Computed values

When the (100) surface of WRuN in P4/nmm (7.1 Å film) is calculated with PBE+rVV10L, the work function is 4.69 eV.
We ran DFT (PBE) on a (100) surface slab of Ga2Ta3 (around 10 Å in thickness) and found that its work function is 4.07 eV.